amorphous phase of InGaZnO₄ (3 K/ps quench), O atom (neighbours Ga at 1.80 Å (which has 2 O), Ga at 1.87 Å (4 O), In at 2.24 Å (6 O); 2.74 Å from the defect) at an O vacancy holding one H (charge 0; as H on metal; the missing O was bonded to 2 In and 1 Ga; nearest metals Ga at 1.7 Å, In at 2.0 Å, In at 2.4 Å, Ga at 3.3 Å and Zn at 3.4 Å); r2SCAN (remark: not checked against measurements; a learned potential made the glass; it may ionize in a larger cell; this form is never the stable one in HSE06); isotropic ¹⁷O hyperfine coupling: -17.0 MHz; principal ¹⁷O hyperfine value (smallest in size): -5.3 MHz; principal ¹⁷O hyperfine value (middle in size): -5.6 MHz; principal ¹⁷O hyperfine value (largest in size): -40.1 MHz